## ZrOTe [P4/nmm], sheet, 2 layers
r²SCAN+rVV10 results
hole effective mass (harmonic mean over directions): 0.326 m_e

## Cs₃TaS₂Se₂ [Fmm2]
MS0 results
remark: doubtful
hole effective mass (harmonic mean over directions): 2.221 m_e

## GeGa₂Te₄ [I-4]
DFT-HSE06 results
hole effective mass (harmonic mean over directions): 0.408 m_e

## Sr3CaO4 [Pm-3m]
LDA (VWN) results
hole effective mass (harmonic mean over directions): 0.842 m_e

## LiGaSeS [I2₁2₁2₁]
DFT-PBEsol results
hole effective mass (harmonic mean over directions): 0.510 m_e
Hill-averaged shear modulus GH: 18.64 GPa
Young's modulus (Voigt–Reuss–Hill average): 48.87 GPa
largest normal-mode wavenumber at the simulation cell's Brillouin-zone center: 379.5 cm⁻¹
median energy of optical transitions: 5.683 eV
E_mix (ref. LiGaS₂ and LiGaSe₂, both I-42d): 3.289 meV/atom

## MgCd₂STe₂ [Cm]
PBEsol+D3(BJ) results
remark: doubtful
hole effective mass (harmonic mean over directions): 0.268 m_e

## YHBrI [P6₃mc]
DFT (LDA) results
hole effective mass (harmonic mean over directions): 0.910 m_e

## In₂TeS₄ [I4/m]
DFT-PBEsol results
remark: doubtful
hole effective mass (harmonic mean over directions): 2.144 m_e

## ordered In₀.₆Ga₀.₄P [I-4m2]
v2-sregTM results
hole effective mass (harmonic mean over directions): 0.199 m_e